DFT results

1. HgCu2GeSe3S (Cm, #8): r2SCAN+rVV10 net spin moment 0.00 Bohr magnetons per atom
2. alpha-Cu2As2O7: r2SCAN net spin moment 0.00 Bohr magnetons per atom
3. CuTe2 (C2/m, #12): r2SCAN+rVV10 net spin moment 0.00 Bohr magnetons per atom
4. CaLa3MgAlO8 (Amm2): HSE06 net spin moment 0.00 Bohr magnetons per atom
5. SnTl2Sb2Se6 (P-3, #147): r2SCAN+rVV10 net spin moment 0.00 Bohr magnetons per atom
6. LiIO4·3H2O (P63mc, #186): r2SCAN+rVV10 net spin moment 0.00 Bohr magnetons per atom
7. GaMn5 (Cmmm, #65): r2SCAN net spin moment 0.00 Bohr magnetons per atom
8. Tb3ThC2 (R-3m): optB86b-vdW (remark: 4f moments left out) net spin moment 0.00 Bohr magnetons per atom
9. Al4Co5Mn (P4/mmm, #123): r2SCAN (remark: the magnetic order is undecided) net spin moment 0.48 Bohr magnetons per atom
10. Ti2ReB2 (P4/mbm): r2SCAN net spin moment 0.00 Bohr magnetons per atom
11. LiMo2P3O12 (C2, #5): r2SCAN+U net spin moment 0.00 Bohr magnetons per atom
12. Zr2Fe3Ga (P63/mmc): r2SCAN net spin moment 0.00 Bohr magnetons per atom